Computed values

Calculations on an In atom (neighbours O at 2.08, 2.11, 2.13, 2.16 and 2.18 Å; nearest metal Zn at 3.06 Å) in a-InGaZnO4 (cooling rate 270 K/ps) (sample 4, generated by quenching, no defect introduced) with LAK ΔSCF on r²SCAN geometries (remark: not checked against measurements; a learned potential made the glass) yield an E_B(In 3d) − ⟨E_B(In 3d, defect-free film)⟩ of 0.17 eV.

With ωB97X-D3(BJ), we obtain for gaseous MoClBr2⁺ (triplet, cation of: dibromochloromolybdenum) a ZPE of 0.082 eV.

With ωB97M-V//r²SCAN+rVV10, we obtain for the reaction O-H* + Ru(tmm)(CO)3 → O-Ru(CO)3(tmm·H)* (Ru(tmm)(CO)3 = tricarbonyl(trimethylenemethane)ruthenium) at a full inhibitor layer of ethanol (bound by EtOH + OH* → C2H5O* + H2O; 4.7 per nm²), less one molecule per cell, on amorphous Ta2O5 surface bearing 4.7 OH groups per nm² (surface cell area 1.27 nm²) (remark: not checked against measurements; one patch of a glass that a learned potential made; the slab has a lower form) an energy of the transition state with respect to the separated reactants of 0.57 eV, an E_a from the adsorbed state of 1.29 eV, an inhibitor-induced shift in transition-state energy (inhibited minus uninhibited surface, each at its best site) of 0.33 eV and a ΔE_r for forming the adsorbed products from the non-interacting reactants of -0.89 eV.

With r²SCAN with HSE06 band edges + a hydrogenic model with r²SCAN's band mass, we obtain for Si_As in cubic BAs (dopant-favourable growth limit, (Δμ_Si, Δμ_As) = (-0.33, 0) eV with respect to the elements) (remark: not checked against measurements) a formation energy at the VBM for charge state 0 of 1.40 eV.

With ωB97M-V//ωB97X-D3(BJ), we obtain for gaseous Mo(O)MeCl⁺ (cation of: chloro(methyl)oxomolybdenum) a spin multiplicity of the ground state of 2.

Calculations on Ru_4 cluster on hydroxylated α-Al2O3(0001) with 15.3 bridging OH groups per nm² (best structure from the search, no reaction with the substrate) with DFT-PBEsol (remark: the same calculation in r2SCAN+rVV10 missed its lab check) yield an energy per atom relative to the bulk metal of 3.68 eV, an E_b = (E_slab + n E_atom − E_cluster/slab)/n of 4.09 eV and a binding energy relative to separate adsorbed clusters of 2 and 2 atoms (positive if bound) of 4.37 eV.

With DFT-r2SCAN, we obtain for wurtzite-structure AlN containing 16.7 at.% magnesium and 16.7 at.% silicon relative to total cations ((0001) film, +2% biaxial strain, one Al32Mg8Si8N48 SQS) (remark: not checked against measurements) a c-axis longitudinal speed of sound under open-circuit conditions of 10.28 km/s.

With LAK on r²SCAN geometries, we obtain for an O atom (bonded to 2 In and 1 Ga; 3.80 Å from the defect) at an O vacancy holding one H (charge -1; as H on metal; the missing O was bonded to 2 In and 2 Zn; nearest metals In at 1.3 Å, In at 1.7 Å, In at 2.8 Å, Zn at 3.8 Å and Ga at 3.8 Å) in In-Ga-Zn oxide (amorphous, 3:1:2 metal atomic ratio) (remark: such values missed their lab check; a learned potential made the glass; metals trap two of the electrons, and in HSE06 such forms are almost never as stable as charge +1) an oxygen-17 quadrupolar coupling C_Q of 4.45 MHz.

Calculations on Co(CH2CHCH2) on Si-terminated CoSi2(111) with rev-vdW-DF2 yield a q_ads (Bader) of -0.13 e, a work-function difference between the surface with and without the adsorbate, one adsorbate per 1.12 nm² of -0.64 eV and a highest unscaled harmonic adsorbate frequency ω_max of 3113 cm⁻¹.

Calculations on the removal of one fluorine atom from an isolated TaO2F molecule to leave TaO2 with CCSD(T)//ωB97X-D3(BJ) (remark: not checked against measurements) yield a BDE at 0 K of 5.95 eV.

With DFT-HSE06, we obtain for B on Al's site next to a vacancy of Al in wurtzite AlN [P63mc] (charge 0, spin 3/2, about C1 symmetry, nucleus: Al with 4 N at 1.87 to 1.93 Å, 1.93 Å from the atom with the most spin) (remark: the isotropic part lacks core polarization) an aluminum-27 A-tensor principal value closest to zero of -8.52 MHz, an intermediate-magnitude principal value of the ²⁷Al hyperfine tensor of -9.04 MHz and a largest-magnitude principal component of A(²⁷Al) of -9.24 MHz.

With optB88-vdW//rev-vdW-DF2, we obtain for the reaction CH2NCH2* → CH2N* + CH2* on Si-terminated PtSi(011) (axes b < a < c) (remark: not checked against measurements) a reaction energy with each species adsorbed separately of 0.01 eV.

Calculations on F_Te point defect in suspended monolayer 2H-MoTe2 with DFT-HSE06 (remark: the spin is unsure; may be a broken-symmetry spin state; such sites, shapes and spins missed their lab check) yield a total spin moment, charge state -1 of 2 Bohr magnetons.

Calculations on the surface reaction RhCl(PF3)_ads → RhCl_ads + PF3_ads on Rh(111) with a Cl precoverage of 6.0 × 10¹⁴ atoms/cm² (supercell area of 1.01 nm²) with RPBE//rev-vdW-DF2 (remark: this method puts whole depositions too far uphill; the layer rearranges into a higher form than its reference, and a lower one may exist; an adsorbed state may be short-lived) yield a reaction energy with each species adsorbed separately of -0.59 eV.

Calculations on the Co–Y pair (neutral atoms, isolated) (lowest-lying electronic state obtained) with scalar-relativistic r²SCAN yield a highest occupied molecular orbital (HOMO) energy at r = 0.6 Å of -3.24 eV, a highest occupied molecular orbital (HOMO) energy at r = 0.7 Å of -3.52 eV, a highest occupied molecular orbital (HOMO) energy at r = 0.8 Å of -3.67 eV, a highest occupied molecular orbital (HOMO) energy at r = 0.9 Å of -3.68 eV, a highest occupied molecular orbital (HOMO) energy at r = 1 Å of -3.62 eV and a highest occupied molecular orbital (HOMO) energy at r = 1.1 Å of -3.57 eV.

With HISS, we obtain for In-vacancy defect near the interface of an amorphous HfO2 film on amorphous In3GaZn2O8 (in the amorphous In3GaZn2O8, 3.2 Å away from interface 1) (remark: one site in one model; includes a wider rearrangement of the stack; the same calculation in HSE06 missed its lab check) a (+1/0) charge transition level above the a-In3GaZn2O8 VBM of 1.46 eV and a (0/-1) charge transition level above the a-In3GaZn2O8 VBM of 1.61 eV.

With DFT-PBEsol, we obtain for C_Hf in baddeleyite-type HfO2 (charge state 0, optimized geometry with off-center C, similar to an interstitial-vacancy complex) an interatomic distance from C to each of its 2 nearest O among the neighbours of C and of its original site of 1.28 Å, a spring constant for stretching between carbon and each of the 2 closest oxygen atoms adjacent to it or to its initial position of 36.9 eV/Å², a d(C–O) for the 3rd closest O neighboring C or its starting site of 1.31 Å, a stretching constant k(C–O) for the 3rd nearest O among atoms neighboring C or its starting site of 28.9 eV/Å², a d(C–O) for the 4th closest O atom among the neighbours of C and of its initial site of 2.53 Å and a k_stretch(C–O) for the 4th closest O to C among those adjacent to it or to its initial site of -0.2 eV/Å².

With r²SCAN+rVV10, we obtain for the reaction 1/2 F2(g) → F(surface) on initially clean Cu(111) after adsorption of 9.1 F atoms per nm² (0.66 nm² supercell) (remark: this method missed its lab check) a coverage-averaged reaction energy, 0 → this coverage of -3.10 eV and a mean ΔE_rxn from 6.1 nm⁻² up to this coverage of -2.92 eV.

With harmonic transition-state theory on RPBE//rev-vdW-DF2, we obtain for CNH2* → NH2* + C* on Al-terminated γ-TiAl(110) a log10(k_f/s⁻¹) at 200 °C of 7.0, a log10(k_f/s⁻¹) at 300 °C of 8.1, a log10(k_f/s⁻¹) at 400 °C of 8.9 and a log10(k_rev/s⁻¹) at 300 °C, per site at unit coverages of 1.9.

With HSE06 ΔSCF on r²SCAN+rVV10 geometries, we obtain for an F atom (bonded to Si of the surface; one of 3 alike) of reacted ClF3 (split into Cl (on Si) and 3 × F (on Si)) on (2×1)-reconstructed Si(100) surface with each dimer atom capped by one H (adsorbed at a surface density of 0.85 × 10¹⁴ per cm²) (remark: not checked against measurements; other products may be lower) a F 1s core-level shift vs. the mean of the non-equivalent Cl-bonded F sites in gaseous ClF3 of -2.52 eV.

Calculations on the surface reaction Si3H8(ads) + Cl(ads) → SiH3SiH2SiH2(ads) + HCl(ads) on Si-terminated IrSi(011) (lattice parameters b < a < c) with harmonic transition-state theory on optB88-vdW//rev-vdW-DF2 (remark: the same calculation in rev-vdW-DF2 missed its lab check on barriers; an adsorbate has partly split; only an estimate, as no saddle converged; further bonds break past the saddle) yield a log10(k_rev/s⁻¹) at 300 °C, per site at unit coverages of 3.9.

With PBE0-D3(BJ)//ωB97X-D3(BJ), we obtain for non-resonant production of the fragment ion pair Te⁺ + NH2⁻ by electron impact on gaseous Te(NH2) (remark: not checked against measurements) a thermodynamic threshold energy at 0 K of 10.71 eV.

Calculations on an ordered monolayer of the carboxylic acid C13H10O2 (R-COOH → RCOO* + ½ H2, R = biphenyl-4-yl) on bare Ru(0001) (3.97 molecules per nm², 2 per cell) with optB88-vdW on rev-vdW-DF2 geometries (remark: not checked against measurements; noisy by about 0.05 eV) yield a bare-substrate work function of 5.33 eV.

Calculations on the gas-phase dissociation Se(OH)(OEt) → Se(OEt) + OH with r²SCAN-D4//ωB97X-D3(BJ) (remark: not checked against measurements) yield a BDE at 0 K of 2.78 eV.

With PBEsol (partly with r²SCAN force constants) + T-matrix and Boltzmann transport, we obtain for La on C's site in C [Fd-3m] (charge -1, no free-carrier scattering) (remark: the same calculation in r2SCAN missed its lab check on dopants that give free carriers; rough, as it's largely extrapolated to long waves; from a small supercell, whose images affect the defect strongly) a lattice part of the thermal conductivity at 300 K with 1 × 10²¹ defects per cm³ of 76.2 W/m-K.

Calculations on antipolar o-Hf0.5Zr0.5O2 (Pbca) with 6.25% of cation sites occupied by Y and 6.25% by Ta (unstressed, disorder represented by a single Hf14Zr14Y2Ta2O64 quasirandom cell) with r²SCAN+rVV10 yield an average Bader charge per Y atom of 2.25 e, an average Bader charge per Hf atom of 2.73 e, an average Bader charge per Zr atom of 2.69 e, an average Bader charge per Ta atom of 3.04 e and an average Bader charge per O atom of -1.35 e.

Calculations on As_B in zincblende BP (neutral charge state) with r²SCAN + T-matrix and Boltzmann transport (remark: this method missed its lab check; rough, as its electronic state depends on the k-points) yield a κ_ph (T = 300 K, n_def = 1 × 10¹⁷ cm⁻³) of 466 W/m-K, a phonon heat conductivity for 1 × 10¹⁸ defects per cubic centimetre at 300 K of 430 W/m-K, a 300 K lattice thermal conductivity at a defect density of 1E19 cm-3 of 314 W/m-K and a 300 K lattice thermal conductivity at a defect density of 1E20 cm-3 of 134 W/m-K.

Calculations on the addition MoO2Br2(g) + BH3(g) → MoH(O)(BH2O)Br2(g) with CCSD(T)//ωB97X-D3(BJ) (remark: not checked against measurements) yield a H(products) − H(reactants) at 298 K of -74.0 kJ/mol.

Calculations on B-doped AlN in the planar-constrained layered hexagonal phase (16.7% cation substitution, dopants sequentially filling neighboring (0001) planes) (Al40B8N48 supercell, cell shape and volume relaxed to zero stress) with DFT-r2SCAN (remark: not checked against measurements) yield an energy relative to the wurtzite-type (B4) structure of 375.5 meV per formula unit.

With rev-vdW-DF2, we obtain for Sb on P's site in free-standing monolayer phosphorene (remark: not checked against measurements) a formation energy when neutral (from solid Sb and black P) of 0.40 eV and a formation energy when neutral (with P from the monolayer itself and the rest from the elements) of 0.50 eV.

With HSE06-D3(BJ)//r²SCAN+rVV10, we obtain for MoCl5 adsorbed on a full inhibitor layer of CF3C2H4SH (bound by CF3C2H4SH + NH2* → C3H4SF3* + NH3; 3.4 per nm²), less one molecule per cell, on amorphous Si3N4 surface with 4.3 NH2 nm⁻² and 4.3 NH nm⁻² (surface cell area 1.16 nm²) (remark: not checked against measurements; one patch of a glass that a learned potential made; the reference layer relaxed to a lower form; the slab has a lower form) a ΔE_ads for the molecularly adsorbed state (negative = stable) of -1.16 eV.

Calculations on ZnEt2 adsorbed on W(110), with half a layer of O in threefold hollows (2×1) (associative (non-dissociative) adsorption at 0.88 nm⁻²) with r²SCAN+rVV10 (remark: at best metastable, as a reacted form is lower in r2SCAN+rVV10) yield a length of the shortest adsorbate-to-surface Zn-W bond of 2.69 Å, a length of the shortest adsorbate-to-surface C-W bond of 2.39 Å, a largest adsorption-induced change in Zn-C bond length of 0.230 Å and a largest adsorption-induced change in C-C bond length of -0.010 Å.